DFT results

Within DFT-HSE06, Al on In's site next to Zn on In's site in bixbyite In2O3 [Ia-3] (charge 0, spin 1/2, on the In site with 6 O at a mean 2.18 Å and the In site with 6 O at a mean 2.19 Å, about C1 symmetry, nucleus: In with 6 O at 2.13 to 2.27 Å, 4.89 Å from the atom with the most spin) (remark: a lower, rearranged state exists; the isotropic part lacks core polarization) is found to have a ¹¹⁵In isotropic hyperfine constant of -23.1 MHz and an axial component of the ¹¹⁵In hyperfine tensor, (A∥ − a$_{iso}$)/2 of 0.89 MHz.
Within DFT-HSE06, the Re$_{Ga}$ defect in monoclinic GaInO$_{4}$Zn [P2/m, No. 10] (Ga and Zn ordered in rows, charge +1, spin 3/2, about C1 symmetry, nucleus: In with 6 O at 2.14 to 2.24 Å, 3.64 Å from the atom with the most spin) (remark: the isotropic part lacks core polarization) is found to have a ¹¹⁵In isotropic hyperfine constant of 32.7 MHz and an axial component of the ¹¹⁵In hyperfine tensor, (A∥ − a$_{iso}$)/2 of 1.47 MHz.
Within DFT-HSE06, the Ga$_{P}$ defect in zincblende InP (charge +3, spin 1/2, about Cs symmetry, nucleus: In with 4 P at 2.54 to 2.58 Å, 6.51 Å from the atom with the most spin, mean of 2 alike) (remark: this charge is never the stable one; the isotropic part lacks core polarization) is found to have a ¹¹⁵In isotropic hyperfine constant of 14.0 MHz and an axial component of the ¹¹⁵In hyperfine tensor, (A∥ − a$_{iso}$)/2 of 4.29 MHz.
In$_{Hf}$–H$_{i}$ in baddeleyite-type HfO$_{2}$ (charge -1, spin 1/2, about C1 symmetry, nucleus: In with 7 O at 2.09 to 2.37 Å, part of the defect, 4.22 Å from the atom with the most spin) was studied in DD-PBE0 on HSE06 geometries (remark: this charge is never the stable one; the isotropic part lacks core polarization), where its ¹¹⁵In isotropic hyperfine constant equals 5.55 MHz and its axial component of the ¹¹⁵In hyperfine tensor, (A∥ − a$_{iso}$)/2 equals 0.18 MHz.
Within DD-PBE0 on HSE06 geometries, In$_{Si}$–Te$_{Si}$ in diamond cubic Si (charge 0, spin 1/2, about C3v symmetry, nucleus: In with 3 Si at 2.50 Å and 1 Te at 2.85 Å, part of the defect, 4.35 Å from the atom with the most spin) (remark: the cell is far too small for this state; the isotropic part lacks core polarization) is found to have a ¹¹⁵In isotropic hyperfine constant of 36.6 MHz and an axial component of the ¹¹⁵In hyperfine tensor, (A∥ − a$_{iso}$)/2 of 4.18 MHz.